{"formula": "InAlS2", "sg": "Cm, no. 8", "xc": "TM", "hole effective mass m_h* harmonically averaged over directions [m_e]": 0.402}
{"formula": "MnCo2Bi3S6", "sg": "C2/m", "xc": "PBEsol", "DOS near E_F (about ±0.4 eV) [states/eV per atom]": 0.532, "spin polarization near the Fermi level [%]": -40.50, "largest on-site spin moment [μ_B]": 2.203}